DFT results

According to HSE06 with r2SCAN's spin-orbit shift, MoSSe/W0.75Mo0.25Se2 bilayer has a calculated bandgap of W0.75Mo0.25Se2 of 1.74 eV and a calculated bandgap of MoSSe of 1.94 eV.

According to HSE06 with r2SCAN's spin-orbit shift, MoTeS on ZrS2 has a calculated bandgap of ZrS2 of 1.98 eV and a calculated bandgap of MoTeS of 1.49 eV.

According to HSE06 with r2SCAN's spin-orbit shift, MgBr2 on GaSe has a calculated bandgap of GaSe of 2.98 eV and a calculated bandgap of MgBr2 of 5.90 eV.

At the HSE06 with r2SCAN's spin-orbit shift level, SrFI/TiNBr bilayer shows a calculated bandgap of TiNBr of 1.60 eV and a calculated bandgap of SrFI of 5.42 eV.

According to HSE06 with r2SCAN's spin-orbit shift, InOBr/GeSe bilayer has a calculated bandgap of GeSe of 1.82 eV and a calculated bandgap of InOBr of 3.65 eV.

At the HSE06 with r2SCAN's spin-orbit shift level, WSeS/MoTeS bilayer shows a calculated bandgap of MoTeS of 1.49 eV and a calculated bandgap of WSeS of 1.90 eV.

At the HSE06 with r2SCAN's spin-orbit shift level, PtSTe/PtS2 bilayer shows a calculated bandgap of PtS2 of 2.62 eV and a calculated bandgap of PtSTe of 1.23 eV.

According to HSE06 with r2SCAN's spin-orbit shift, MgI2/ZrSSe bilayer has a calculated bandgap of ZrSSe of 1.38 eV and a calculated bandgap of MgI2 of 4.25 eV.

At the HSE06 with r2SCAN's spin-orbit shift level, WSTe on ZrNI (remark: unreliable, as it has next to no gap) shows a calculated bandgap of ZrNI of 1.17 eV and a calculated bandgap of WSTe of 1.65 eV.

At the HSE06 with r2SCAN's spin-orbit shift level, InOCl/PtTe2 bilayer shows a calculated bandgap of PtTe2 of 0.646 eV and a calculated bandgap of InOCl of 4.25 eV.

At the HSE06 with r2SCAN's spin-orbit shift level, W0.75Mo0.25Te2/MoS2 bilayer shows a calculated bandgap of MoS2 of 2.07 eV and a calculated bandgap of W0.75Mo0.25Te2 of 1.22 eV.

At the HSE06 with r2SCAN's spin-orbit shift level, PtTeSe on InSe shows a calculated bandgap of InSe of 2.39 eV and a calculated bandgap of PtTeSe of 1.13 eV.